First-principles data

formula; system; theory; remark; result
parallel bilayer of SnS2 on HfS2 midway between AbC AbC and AbC BcA stacking; sites lettered from the bottom, anions in capitals, strained to a common lattice; r2SCAN+rVV10; not checked against measurements; "interlayer sliding energy measured from the AbC AbC registry 18.96 meV per unit cell; interlayer gap Δz between the interfacial atomic planes 3.185 Å; electrostatic potential jump from the vacuum below to the vacuum above -5.5 mV"
parallel bilayer of HfSe2 in AbC CaB stacking; sites lettered from the bottom, anions in capitals; rev-vdW-DF2; "not checked against measurements; sensitive to the choice of valence shells"; "interlayer sliding energy measured from the AbC AbC registry 87.14 meV per unit cell; interlayer gap Δz between the interfacial atomic planes 3.626 Å"
stack of two identically oriented PtSe2 monolayers in the AbC BcA arrangement; sites lettered from the bottom, anions in capitals; DFT (LDA); not checked against measurements; "interlayer sliding energy measured from the AbC AbC registry 99.22 meV per unit cell; interlayer gap Δz between the interfacial atomic planes 2.949 Å; interlayer shear mode (SM) frequency for rigid layers 11.1 cm-1; layer-breathing mode (LBM) frequency for rigid layers 28.1 cm-1"
a parallel bilayer of PtSe2 on HfS2 in AbC BcA stacking; sites lettered from the bottom, anions in capitals, strained to a common lattice; rev-vdW-DF2; "not checked against measurements; sensitive to the choice of valence shells"; "interlayer sliding energy measured from the AbC AbC registry 17.69 meV per unit cell; interlayer gap Δz between the interfacial atomic planes 3.081 Å"